At the r2SCAN+U+rVV10 shifted to the HSE06 gap level, Fe₂(NH₃)₁₀OCl₄·8NH₃ (space group P-1) shows a n(589 nm) at 48° from the b axis of 1.57, a n(589 nm) at 49° from c of 1.57 and a n(589 nm) at 45° from the b axis of 1.65.